[r²SCAN molecular dynamics] bare rutile TiO2(110), recoil ejection of Ti from the surface, kick along the outward normal to the Ti atom, which has 5 Ti-O bonds to the surface and lies 1.44 Å below the highest atom, 1.15 nm² cell at 0 K (remark: not checked against measurements; the free atom's calculated spin isn't the real one's; from the kinematics of one elastic head-on hit from behind, so not a sputtering threshold): minimum He ion energy needed to transfer the threshold recoil energy = 93.4 eV, minimum Ne ion energy needed to transfer the threshold recoil energy = 31.9 eV, minimum Ar ion energy needed to transfer the threshold recoil energy = 26.8 eV, minimum Kr ion energy needed to transfer the threshold recoil energy = 28.7 eV, minimum Xe ion energy needed to transfer the threshold recoil energy = 34.0 eV, electron beam energy at the knock-on threshold = 413 keV
[TASK on r²SCAN geometries] 3C-SiC (F-43m) with V on 6.25% of the Si sites (3.0×10²¹ cm⁻³), periodic array of neutral dopants, at the undoped r2SCAN lattice, site symmetry -42m, no spin-orbit coupling (remark: not checked against measurements; another form is close in energy, and other methods may prefer it): theoretical average position of the spin-majority impurity-derived gap band with respect to the valence band top = 1.53 eV, theoretical energy of the in-gap impurity band bottom in the majority-spin channel with respect to the valence band edge = 1.42 eV, theoretical in-gap IB maximum, E_max − E_v (majority spin) = 1.63 eV, occupancy of the majority-spin in-gap impurity band = 100 %, in-gap IB weight on V (majority spin, ↑) = 82 %, contribution of the atoms neighboring V to the majority-spin in-gap impurity band = 4 %
[LDA] Ba-substituted Ruddlesden-Popper Sr4Ti3O10 (1 Ba on Sr sites per 2 f.u.), stress-free, space group Amm2, the ideal Ruddlesden-Popper cell's axes a ≤ b (remark: the same calculation in r2SCAN+rVV10 missed its lab check): soft-mode frequency (E ∥ a) = 73 cm-1, wavenumber of the soft transverse optical phonon polarised along b = 73 cm-1, c-axis soft-mode frequency = 186 cm-1, relative weight of the soft mode in the phonon part of the permittivity (E ∥ a) = 0.17, b-axis soft-mode contribution normalized to the b-axis ionic dielectric constant = 0.17, soft-mode fraction of the ionic dielectric constant along c = 0.23
[HISS] ordered Hf0.5Zr0.5O2 (No. 7), vacancy–Y complex (Va_O–Y_Zr), on the O site with 1 Hf + 2 Zr neighbours at a mean 2.11 Å, net spin 1 μB at charge 0 and 0 μB at charge -1, in a metastable form at charge -1 (remark: the pair isn't bound at some charges; the host also self-traps holes; such values missed their lab check): full width at half maximum of the emission band at 0 K for hole capture at charge -1 = 0.51 eV